First-principles data

- nickel (Ni) (space group No. 225), step running along the [011] direction on the (100) facet, unreconstructed, one layer high, from the vicinal (7 -1 1) surface with terraces 8.6 Å wide: DFT (PBEsol) lowering of the step energy by relaxation (per period) 36 meV, number of missing neighbours per period (within 2.94 Å, beyond the terraces') 1, step period 2.45 Å, step height 1.73 Å